Computed values

At the r2SCAN level, C substituting for B (3-fold site) in Ru2B3 (P63/mmc) (16.7% C) shows a lattice constant a of 2.828 Å, a lattice constant c of 13.63 Å, a mean distance from the doped site to its 3 nearest neighbours of 1.638 Å and a change in volume per atom of 0.788 %.